{"formula": "NiLiAsO4", "sg": "Imma, No. 74", "xc": "r2SCAN+U", "electron effective mass m_e* along the a direction [m₀]": 0.38, "electron effective mass along the b axis [m₀]": 0.46, "electron effective mass along [001] [m₀]": 0.47}
{"formula": "FePdP6", "sg": "C2/m", "xc": "r2SCAN", "N(E_F) [per eV per atom]": 0.045}
{"formula": "Cu3NiLa2Ge4", "sg": "P-4m2, No. 115", "xc": "r2SCAN", "reflectance (λ = 450 nm) [%]": 47, "reflectance (λ = 550 nm) [%]": 50, "reflectance (λ = 633 nm) [%]": 52, "reflectance (λ = 650 nm) [%]": 52}
{"formula": "Cu3RhSr2Sb4", "sg": "P-4m2, No. 115", "xc": "r2SCAN", "ratio of absorption cross-section to particle volume for a small sphere suspended in water at wavelengths of 400 to 700 nm [μm²/μm³]": 23, "ratio of absorption cross-section to particle volume for a small sphere suspended in water at wavelengths of 700 to 1350 nm [μm²/μm³]": 7.3}
{"formula": "ordered In1.5Al0.5F3", "sg": "Fm-3m, No. 225", "xc": "r2SCAN", "n(In 5s) per atom summed over filled states": 1.8, "normalized first moment of the occupied In 5s projected density of states about the VBM [eV]": -2.02, "n(In 5p) per atom summed over filled states": 0.5, "normalized first moment of the occupied In 5p projected density of states about the VBM [eV]": -4.36, "n(Al 3p) per atom summed over filled states": 0.5, "normalized first moment of the occupied Al 3p projected density of states about the VBM [eV]": -5.60}
{"formula": "BiGa3B4O12", "sg": "R32, No. 155", "xc": "r2SCAN", "K/G": 2.68, "longitudinal sound velocity [km s⁻¹]": 7.19, "transverse sound velocity [km s⁻¹]": 3.59, "mean sound velocity v_m [km s⁻¹]": 4.03, "Debye temperature T_D [K]": 561, "glass limit of κ_lat [W/(m K)]": 1.8}
{"formula": "GaIn4RhY", "sg": "P4/mmm, No. 123", "xc": "r2SCAN", "V_zz(Y) [×10²¹ V/m²]": -1.00, "Y quadrupolar asymmetry parameter η_Q": 0.00, "V_zz(In) [×10²¹ V/m²]": 19.7, "In quadrupolar asymmetry parameter η_Q": 0.55, "modulus of the indium nuclear quadrupole coupling e²Qq/h [MHz]": 369, "maximum indium nuclear quadrupole resonance (NQR) frequency [MHz]": 59.9}
{"formula": "ScZnAg2F7", "sg": "Imm2, No. 44", "xc": "r2SCAN", "hydrostatic pressure coefficient of the energy gap [meV/GPa]": -34.5, "calculated band-gap deformation potential dE_g/d ln V [eV]": 2.36, "calculated rate of change of the minimum vertical gap with the natural logarithm of volume [eV]": 2.01, "bulk modulus of elasticity [GPa]": 68.4}
{"formula": "TlCoCl3", "sg": "Pbca", "xc": "r2SCAN+U shifted to the HSE06 gap", "real part of the refractive index for E ∥ a at 589 nm": 2.00, "refractive index at 589 nm for light polarized along b": 1.99, "RI at 589 nm (along c)": 1.98}
{"formula": "Mn2Au6In", "sg": "C2/m", "xc": "r2SCAN", "magnetic moment [μB per atom]": 0.96}
{"formula": "Sn2NpKCl8", "sg": "P-1, No. 2", "xc": "r2SCAN+U", "energy above the hull (EAH) [meV per atom]": 53, "theoretical density [g/cm³]": 3.42}
{"formula": "Ti6SiTe2", "sg": "P-62m, No. 189", "xc": "r2SCAN", "formation energy per atom [eV atom⁻¹]": -0.60}